We ran SevenNet-l3i5 (machine-learned potential) on Sc2CF2 (space group P-3m1) and found that its shear modulus (Hill average) is 41.64 GPa, its Young's modulus (Hill average) is 102.9 GPa, its elastic constant C11 is 200.1 GPa, its elastic constant C12 is 52.17 GPa, its elastic constant C13 is 32.37 GPa and its elastic constant C33 is 58.38 GPa.
We ran PBEsol on ordered Hf0.5Zr0.5O2 (space group Pmmn) (+1.5% biaxial (001) strain at constant perpendicular cell length) and found that its electron effective mass is 0.87 electron masses.